compound & case & functional & remark & result \\
\hline
a-SiO₂ with an OH site density of 4.1 sites/nm² & dicarbonyl(cyclopentadienyl)cobalt adsorbed on a full inhibitor layer of acetic acid (bound by AcOH + OH* → C2H3O2* + H2O; 3.4 per nm²), surface cell area 1.45 nm², p = 10 Pa & transition-state theory on ωB97M-V//r2SCAN+rVV10 & not checked against measurements; one patch of a glass that a learned potential made; the slab has a lower form; with estimated vibrations & log10 of the equilibrium fractional coverage by the intact molecule, ignoring reactions (250 °C) -7.1 \\
TiN (100), bare & Mo(CO)6 adsorbed on a full inhibitor layer of methanesulfonic acid (bound by MeSO3H → CH3SO3* + ½ H2; 5.6 per nm²), cell footprint 1.78 nm² & r2SCAN+rVV10 & - & shortest distance from the molecule's O to an inhibitor's H 2.55 Å; height of the precursor's Mo above the undisturbed layer's top heavy atom 4.3 Å; net Bader charge of the adsorbed molecule -0.01 e \\
amorphous HfO2 with 6.7 OH per nm² & reaction O-H* + HfCp(OMe)3 → O-Hf(C5H5)(OMe)2* + MeOH (HfCp(OMe)3 = (cyclopentadienyl)trimethoxohafnium) at a full inhibitor layer of aniline (bound by aniline + OH* → C6H6N* + H2O; 4.2 per nm²), less one molecule per cell,, 1.19 nm² cell, gas at 10 Pa & transition-state theory on rev-vdW-DF2//r2SCAN+rVV10 & not checked against measurements; from a constrained structure, not a true saddle; one patch of a glass that a learned potential made; the top may be a constrained point on the way into the layer; with estimated vibrations & log10 of the net rate per site in s⁻¹, ignoring competing reactions (150 °C) -4.8; log10 of the net rate per site in s⁻¹, ignoring competing reactions (250 °C) -5.8; log10 of the net rate per site in s⁻¹, ignoring competing reactions (350 °C) -6.4 \\
clean (110) surface of tungsten & H2O adsorbed on a full inhibitor layer of butyltrihydroxysilane (bound by Si(nBu)(OH)3 → SiC4H11O3* + ½ H2; 5.4 per nm²), surface cell area 1.48 nm², p = 10 Pa & transition-state theory on r2SCAN+rVV10 & this method missed its lab check on layers' densities and losses; includes a rearrangement of the surface & log10 of the equilibrium fractional coverage by the intact molecule, ignoring reactions (250 °C) -7.4 \\